Crystal	Symmetry	Theory	Remark	Energy of mixing from Cd4ZnSTe4 and Cd4ZnSSe4 in the Imm2 structure [meV/atom]
Cd8Zn2S2Te5Se3	C2	HSE06 hybrid DFT	doubtful: it includes the strain energy of another functional's geometry	5.562